Q: What does DFT (PBEsol) give for the (110) face of cubic Ca$_3$GaO (space group Pm$\bar{3}$m)?
A: The surface energy is 0.78 J/m2.